Computed values

We ran DFT (r2SCAN) on the Va(Al)–N(O) pair in theta-Al2O3 in C2/m, monoclinic (remark: N_O–v_Al(+2) can rearrange into a lower defect; N_O–v_Al can rearrange into a lower defect) and found that its (3+/2+) charge transition level above the VBM is 0.48 eV and its (2+/+) charge transition level above the VBM is 0.79 eV.

We ran DFT (r2SCAN) on monoclinic Y3RhSi3 (010) in C2/m, monoclinic (Y3RhSi3-terminated, with Y3RhSi3 beneath) and found that its shift of the outer Rh atoms toward the vacuum, relative to the slab midplane is -0.25 Å, its shift of the outer Y atoms toward the vacuum, relative to the slab midplane is -0.02 Å and its shift of the outer Si atoms toward the vacuum, relative to the slab midplane is -0.02 Å.